MACE-MPA-0 (machine-learned potential) gives ScInO3 in R32 (remark: without LO-TO splitting) a highest optical phonon frequency at Γ of 590 cm-1.
PET-OMat-S (machine-learned potential) gives Ta5VC6 in C2/m (remark: without LO-TO splitting) a highest optical phonon frequency at Γ of 695 cm-1.
PW91 gives LaZnPO in P4/nmm (+1% biaxial strain parallel to (100)) (remark: without LO-TO splitting) a highest optical phonon frequency at Γ of 455 cm-1.
MACE-MPA-0 (machine-learned potential) gives HfSiS in P4/nmm (-1% biaxial strain parallel to (001)) (remark: without LO-TO splitting) a highest optical phonon frequency at Γ of 311 cm-1.
SevenNet-l3i5 (machine-learned potential) gives HfTi2C3 in C2/m (remark: without LO-TO splitting) a highest optical phonon frequency at Γ of 741 cm-1.
PBE+D3(BJ) predicts that ordered WS1.75Se0.25 in P3m1 (+2.4% biaxial strain parallel to (0001)) (remark: without LO-TO splitting) has a highest optical phonon frequency at Γ of 423 cm-1.
GGA-PBE gives Ag2TaNbO6 in R3 (remark: without LO-TO splitting) a highest optical phonon frequency at Γ of 739 cm-1.
GGA-PBEsol gives Tl3Br2I in P-6m2 (+0.5% uniaxial strain along [0001]) (remark: without LO-TO splitting) a highest optical phonon frequency at Γ of 109 cm-1.
PET-MAD-S 1.6 (machine-learned potential) predicts that NbZrTi2Si4 in Pmmm (remark: without LO-TO splitting) has a highest optical phonon frequency at Γ of 395 cm-1.
PET-OMat-S (machine-learned potential) gives DyFePd4 in P-6m2 (remark: without LO-TO splitting) a highest optical phonon frequency at Γ of 271 cm-1.
LDA predicts that Ga2AsBr in R3m (+1% biaxial strain parallel to (0001)) (remark: without LO-TO splitting) has a highest optical phonon frequency at Γ of 278 cm-1.
PET-OMAD-S (machine-learned potential) predicts that NbN in I41md (-2.25% biaxial strain parallel to (001)) (remark: without LO-TO splitting) has a highest optical phonon frequency at Γ of 547 cm-1.